PBE0-D3(BJ)//ωB97X-D3(BJ) run on insertion channel of the gas-phase SiHCl + AlH(CH3)2 reaction leading to AlH(SiHClCH3)(CH3) (remark: an atom bridges the metal and another atom in the product) finished: reaction enthalpy at 298 K = -207.6 kJ/mol
PBE0-D3(BJ)//ωB97X-D3(BJ) run on gas-phase reaction of MoF5 with CH3CH(CH3)OH to form Mo(CH3CH(CH3)O)F4 by proton transfer and HF elimination (remark: the same calculation in ωB97M-V missed its lab check on transition metals' reaction enthalpies) finished: reaction enthalpy at 298 K = -38.1 kJ/mol
PBE0-D3(BJ)//ωB97X-D3(BJ) run on gas-phase reaction NbH3F2 + H2 → NbH4F + HF (remark: the same calculation in ωB97M-V missed its lab check on transition metals' reaction enthalpies) finished: reaction enthalpy at 298 K = 214.8 kJ/mol
CCSD(T)//ωB97X-D3(BJ) run on the gas-phase protolysis W(NH2)3Cl3 + NH3 → W(NH2)4Cl2 + HCl (remark: the same calculation in ωB97M-V missed its lab check on transition metals' reaction enthalpies) finished: reaction enthalpy at 298 K = 50.4 kJ/mol
PW6B95-D3(BJ)//ωB97X-D3(BJ) run on the gas-phase abstraction Ti(CH3)Cl3 + SiCl3 → Ti(CH3)Cl2 + SiCl4 (remark: the same calculation in ωB97M-V missed its lab check on transition metals' reaction enthalpies) finished: reaction enthalpy at 298 K = -50.2 kJ/mol
PW6B95-D3(BJ)//ωB97X-D3(BJ) run on gas-phase reaction Al(CH3)F2 + HF → AlF3 + CH4 finished: reaction enthalpy at 298 K = -160.9 kJ/mol
r2SCAN-D4//ωB97X-D3(BJ) run on gas-phase protolysis ScCp2Cl + N2H4 → Sc(NH2NH)Cp2 + HCl (remark: the same calculation in ωB97M-V missed its lab check on transition metals' reaction enthalpies) finished: reaction enthalpy at 298 K = 78.3 kJ/mol
PBE0-D3(BJ)//ωB97X-D3(BJ) run on gas-phase reaction Ga(C2H5)2(CH3O) + CH3OH → Ga(C2H5)(CH3O)2 + C2H6 finished: reaction enthalpy at 298 K = -74.2 kJ/mol
r2SCAN-D4//ωB97X-D3(BJ) run on the gas-phase protolysis TiCl3I + HI → TiCl2I2 + HCl (remark: the same calculation in ωB97M-V missed its lab check on transition metals' reaction enthalpies) finished: reaction enthalpy at 298 K = 11.3 kJ/mol
PBE0-D3(BJ)//ωB97X-D3(BJ) run on gas-phase oxidative insertion of Ru(tmm)(CO)2 into SiHCl3 to form RuH(SiCl3)(tmm)(CO)2, tmm: trimethylenemethane (remark: the same calculation in ωB97M-V missed its lab check on transition metals' reaction enthalpies; a species has a lower, rearranged form; the bond is only partly broken in the product) finished: reaction enthalpy at 298 K = -132.6 kJ/mol
PBE0-D3(BJ)//ωB97X-D3(BJ) run on insertion channel of the gas-phase GeH2 + TaBr5 reaction leading to Ta(GeH2Br)Br4 (remark: the same calculation in ωB97M-V missed its lab check on transition metals' reaction enthalpies; the bond is only partly broken in the product) finished: reaction enthalpy at 298 K = -174.3 kJ/mol
PBE0-D3(BJ)//ωB97X-D3(BJ) run on abstraction reaction HfI4 + GeH3 → HfI3 + GeH3I in the gas phase (remark: the same calculation in ωB97M-V missed its lab check on transition metals' reaction enthalpies; strong spin-orbit coupling is left out) finished: reaction enthalpy at 298 K = 66.1 kJ/mol
CCSD(T)//ωB97X-D3(BJ) run on abstraction reaction WOF4 + GeH3 → WOF3 + GeH3F in the gas phase (remark: the same calculation in ωB97M-V missed its lab check on transition metals' reaction enthalpies; strong spin-orbit coupling is left out) finished: reaction enthalpy at 298 K = 10.1 kJ/mol
ωB97M-V//ωB97X-D3(BJ) run on the gas-phase protolysis Al(CH3)2I + HI → Al(CH3)I2 + CH4 finished: reaction enthalpy at 298 K = -141.4 kJ/mol, Gibbs energy of reaction at 100 °C and 1 bar = -137.6 kJ/mol, Gibbs energy of reaction at 200 °C and 1 bar = -136.4 kJ/mol, Gibbs energy of reaction at 300 °C and 1 bar = -135.0 kJ/mol, Gibbs energy of reaction at 400 °C and 1 bar = -133.4 kJ/mol
PW6B95-D3(BJ)//ωB97X-D3(BJ) run on the gas-phase protolysis Sc(CH3O)Cl2 + CH3OH → Sc(CH3O)2Cl + HCl (remark: the same calculation in ωB97M-V missed its lab check on transition metals' reaction enthalpies) finished: reaction enthalpy at 298 K = 29.2 kJ/mol
ωB97M-V//ωB97X-D3(BJ) run on Rh(hfac)(CO) + CH4 → RhH(hfac)(CH3)(CO) (gas phase, oxidative addition), hfac: hexafluoroacetylacetonate (remark: this method missed its lab check on transition metals' reaction enthalpies; a species has a lower, rearranged form) finished: reaction enthalpy at 298 K = -32.2 kJ/mol, Gibbs energy of reaction at 100 °C and 1 bar = 18.3 kJ/mol, Gibbs energy of reaction at 200 °C and 1 bar = 32.0 kJ/mol, Gibbs energy of reaction at 300 °C and 1 bar = 45.5 kJ/mol, Gibbs energy of reaction at 400 °C and 1 bar = 58.7 kJ/mol
PW6B95-D3(BJ)//ωB97X-D3(BJ) run on gas-phase protonolysis SiF2(CH3)(N(CH3)2) + HF → SiF3N(CH3)2 + CH4 finished: reaction enthalpy at 298 K = -146.3 kJ/mol
ωB97M-V//ωB97X-D3(BJ) run on bimolecular oxidative-addition reaction between Ir(CH2CHCH2)(CO)3(g) and HI(g) producing IrH(CH2CHCH2)I(CO)3(g) (remark: this method missed its lab check on transition metals' reaction enthalpies; the path may end in a higher isomer of the product) finished: reaction enthalpy at 298 K = -73.4 kJ/mol, Gibbs energy of reaction at 100 °C and 1 bar = -21.9 kJ/mol, Gibbs energy of reaction at 200 °C and 1 bar = -7.4 kJ/mol, Gibbs energy of reaction at 300 °C and 1 bar = 7.2 kJ/mol, Gibbs energy of reaction at 400 °C and 1 bar = 21.8 kJ/mol
ωB97M-V//ωB97X-D3(BJ) run on gas-phase protolysis of the iridium precursor Ir(acac)(cod) by HCOOH to give Ir(HCOO)(cod) + Hacac (enol), Hacac: acetylacetone (enol), acac: acetylacetonate, cod: 1,5-cyclooctadiene (remark: this method missed its lab check on transition metals' reaction enthalpies) finished: reaction enthalpy at 298 K = 49.9 kJ/mol, Gibbs energy of reaction at 100 °C and 1 bar = 42.9 kJ/mol, Gibbs energy of reaction at 200 °C and 1 bar = 40.6 kJ/mol, Gibbs energy of reaction at 300 °C and 1 bar = 38.3 kJ/mol, Gibbs energy of reaction at 400 °C and 1 bar = 36.0 kJ/mol
CCSD(T)//ωB97X-D3(BJ) run on gas-phase ligand-exchange reaction ScHBr2 + SiH4 → ScH2Br + SiH3Br (remark: not checked against measurements) finished: reaction enthalpy at 298 K = 151.3 kJ/mol
RPBE//PBE0-D3(BJ) run on gas-phase reaction Zn(C2H5)2 → ZnH(C2H5) + C2H4 (remark: the same calculation in ωB97M-V missed its lab check) finished: reaction enthalpy at 298 K = 84.4 kJ/mol
PBE0-D3(BJ)//ωB97X-D3(BJ) run on the gas-phase protolysis Rh(EtCp)(CO)2 + N2H4 → Rh(NH2NH)(CO)2 + EtCpH, EtCpH: 1-ethylcyclopentadiene (remark: the same calculation in ωB97M-V missed its lab check on transition metals' reaction enthalpies) finished: reaction enthalpy at 298 K = 90.5 kJ/mol
PBE0-D3(BJ)//ωB97X-D3(BJ) run on the gas-phase oxidative addition Ru(CO)3 + SiHCl3 → RuH(SiCl3)(CO)3 (remark: the same calculation in ωB97M-V missed its lab check on transition metals' reaction enthalpies) finished: reaction enthalpy at 298 K = -187.6 kJ/mol
PBE0-D3(BJ)//ωB97X-D3(BJ) run on the gas-phase protolysis MoO2F2 + H2O2 → MoO2(OOH)F + HF (remark: the same calculation in ωB97M-V missed its lab check on transition metals' reaction enthalpies) finished: reaction enthalpy at 298 K = 10.9 kJ/mol
CCSD(T)//ωB97X-D3(BJ) run on gas-phase ligand-exchange reaction InCl3 + GeH4 → InHCl2 + GeH3Cl (remark: not checked against measurements) finished: reaction enthalpy at 298 K = 28.4 kJ/mol
r2SCAN-D4//ωB97X-D3(BJ) run on gas-phase addition Ta((CH3)3CN)(N(CH3)2)3 + HCl → Ta((CH3)3CNH)(N(CH3)2)3Cl (remark: not checked against measurements) finished: reaction enthalpy at 298 K = -151.6 kJ/mol
CCSD(T)//ωB97X-D3(BJ) run on gas-phase ligand-exchange reaction TaBr5 + TiCl4 → TaBr4Cl + TiBrCl3 (remark: not checked against measurements) finished: reaction enthalpy at 298 K = -3.7 kJ/mol
r2SCAN-D4//ωB97X-D3(BJ) run on the gas-phase reaction MoOCl4 + Si(CH3)(OSiH3)3 → Mo(OSi(OSiH3)3)(CH3)Cl4, second reactant: a molecular model of a methyl; surface modeled: a low-k organosilicate (remark: not checked against measurements; the new group bends back onto the metal, which a surface may not allow) finished: reaction enthalpy at 298 K = 19.5 kJ/mol
ωB97M-V//ωB97X-D3(BJ) run on the gas-phase ligand exchange PtF6 + SiH2Cl2 → PtClF5 + SiH2ClF (remark: not checked against measurements; strong spin-orbit coupling is left out) finished: reaction enthalpy at 298 K = -123.5 kJ/mol, Gibbs energy of reaction at 100 °C and 1 bar = -131.7 kJ/mol, Gibbs energy of reaction at 200 °C and 1 bar = -133.9 kJ/mol, Gibbs energy of reaction at 300 °C and 1 bar = -136.0 kJ/mol, Gibbs energy of reaction at 400 °C and 1 bar = -138.2 kJ/mol
PW6B95-D3(BJ)//ωB97X-D3(BJ) run on gas-phase abstraction Rh(acac)(cod) + CH3 → Rh(CH3C(O)CHC(CH2)O)(cod) + CH4, acac: acetylacetonate, cod: 1,5-cyclooctadiene (remark: the same calculation in ωB97M-V missed its lab check on transition metals' reaction enthalpies) finished: reaction enthalpy at 298 K = -51.9 kJ/mol
ωB97M-V//ωB97X-D3(BJ) run on insertion channel of the gas-phase SiF2 + CrO2Cl2 reaction leading to CrO2(SiClF2)Cl (remark: this method missed its lab check on transition metals' reaction enthalpies; a species has a lower, rearranged form) finished: reaction enthalpy at 298 K = -182.1 kJ/mol, Gibbs energy of reaction at 100 °C and 1 bar = -125.0 kJ/mol, Gibbs energy of reaction at 200 °C and 1 bar = -108.7 kJ/mol, Gibbs energy of reaction at 300 °C and 1 bar = -92.5 kJ/mol, Gibbs energy of reaction at 400 °C and 1 bar = -76.3 kJ/mol
PW6B95-D3(BJ)//ωB97X-D3(BJ) run on gas-phase ligand-exchange reaction Mo(CH3)F5 + Al(CH3)3 → Mo(CH3)2F4 + Al(CH3)2F (remark: not checked against measurements) finished: reaction enthalpy at 298 K = -111.5 kJ/mol